{"compound": "interstitial H at the (112)[1-10] symmetric tilt grain boundary in C11b MoSi2", "system": "1.22 solute atoms per nm²", "method": "r2SCAN + Landauer transport", "remark": "this method missed its lab check on pure metals' clean boundaries; may not be converged; sensitive to the cell, as the crystal has few channels", "solute-induced increase in specific grain boundary resistance [fΩ m²]": -3.6, "specific resistance [fΩ m²]": 11.3, "mean reflection coefficient for electrons [%]": 59.5, "Landauer conductance per unit area [×10¹⁵ S/m²]": 0.05268}